Simulation summary

| formula | symmetry | system | theory | remark | result |
|---|---|---|---|---|---|
| scheelite O4ScV | - | iron atom occupying a scandium lattice site (Fe_Sc), in the growth that favours it most | r2SCAN with HSE06 band edges | - | ΔE_f(q = +3) with the Fermi energy at the VBM -1.23 eV; ΔE_f(q = +1) with the Fermi energy at the VBM 0.35 eV |
| rhombohedral GaIr2Y4 | R-3m | 193Ir Mössbauer resonance | DFT (r2SCAN) | - | Ir quadrupole splitting -0.12 mm/s; iridium electric field gradient (V_zz) -0.75 ×10²¹ V/m²; (V_xx − V_yy)/V_zz at the Ir site 0.00 |
| triclinic Bi6O18TeTi3 | P1 | antisite tellurium on the titanium sublattice (Te_Ti), site 1a at 0.36 0.04 0.78, in the growth that favours it most | r2SCAN with HSE06 band edges | - | ΔE_f(q = +2) with the Fermi energy at the VBM -3.85 eV |
| monoclinic H5NO7Se2V | P2_1/m | - | r2SCAN+U shifted to the HSE06 gap | - | photon energy at which the direct absorption coefficient reaches 10 μm⁻¹ 5.72 eV |
| BaSiN2 | Cmce | interstitial Ba | r2SCAN with HSE06 band edges | further charges may be stable | zero-phonon line for hole capture in charge state +1 2.63 eV; E_rel (h⁺ capture at q = +1) 0.53 eV; mean phonon energy ħω for hole capture at q = +1 50 meV; peak photon energy emitted if hole capture by the +1 charge state is radiative 2.10 eV; emission bandwidth at 300 K for hole capture by a center of charge +1 0.44 eV |
| orthorhombic GaMg2N4P | Pmn2_1 | gallium self-interstitial (Ga_i) | hybrid DFT (HSE06) | - | (+3/+1) transition level above the valence band 2.14 eV; (+3/+1) transition level below the conduction band 1.91 eV |
| orthorhombic IO5Rb3 | Cmcm | electron carriers | r2SCAN with spin–orbit coupling | - | thermopower at 300 K for a doping level of 1e+21 cm⁻³ -20 μV K⁻¹ |
| orthorhombic Au2RbS2Tl | Amm2 | - | r2SCAN+rVV10 | - | (V_xx − V_yy)/V_zz at the Tl site 0.38 |
| K2HgF6 | P-3m1 | - | DFT (r2SCAN) | - | abs(C_Q) for Hg 63.2 MHz; highest nuclear quadrupole resonance frequency of mercury 31.6 MHz |
| CaAu2Al | Pnma | - | DFT (r2SCAN) | - | abs(C_Q) for Au 334 MHz; highest nuclear quadrupole resonance frequency of gold 185 MHz |
| cubic GeSc2Se4 | Fd-3m | scandium self-interstitial (Sc_i) | hybrid DFT (HSE06) | - | (+3/+2) triple donor level above the valence band 0.33 eV; (+3/+2) triple donor level below the conduction band 0.92 eV |
| Ba4TiN4 | P-1 | O on N's site, site 2i at 0.46 0.18 0.13, in equilibrium with the phases into which the crystal would decompose | r2SCAN with HSE06 band edges | further charges may be stable | midgap formation energy 0.26 eV |
| tetragonal Nb2PtRh | P4/mmm | - | DFT (r2SCAN) | - | (V_xx − V_yy)/V_zz at the Nb site 0.43; platinum electric field gradient (V_zz) -3.79 ×10²¹ V/m²; (V_xx − V_yy)/V_zz at the Pt site 0.00 |
| triclinic At4GeO12 | P-1 | tungsten atom occupying an astatine lattice site (W_At), site 2i at 0.49 0.78 0.73 | r2SCAN with HSE06 band edges | - | (+1/−1) transition level above the valence band 2.14 eV; (+1/−1) transition level below the conduction band 1.17 eV |
| orthorhombic RuSiU | Pnma | - | DFT (r2SCAN) | - | average Bader volume of U 19.7 Å^3; average Bader volume of Ru 18.5 Å^3; average Bader volume of Si 14.8 Å^3 |
| cubic CrGa6La2 | Fm-3m | - | r2SCAN with spin–orbit coupling | - | Cr orbital magnetic moment (spin quantization axis along [1 1 −1]) -0.017 μ_B |